Computed values

- monoclinic hafnium zirconium molybdenum oxide HfZrMoO₆ (Cm, no. 8): vdW-DF-C09 (remark: doubtful: it includes the strain energy of another functional's geometry) mixing energy relative to Zr₂MoO₆ and Hf₂MoO₆ in the C2/m structure -0.042 meV per atom